Computed values

formula  space group  method  result
CdHgZn2S4  P-42m  SG4  harmonic average of the effective mass of holes over crystal directions 0.259 m0
K2SrPb2Se4  C2/m  r²SCAN0  calculated band gap 2.41 eV